revPBE predicts that ordered Ga0.25Sc0.5In0.25N (space group No. 1) (remark: doubtful: it includes the strain energy of another functional's geometry) has an energy of mixing from GaIn3N4 and GaSc3N4 in the Cm structure of 37.51 meV/atom.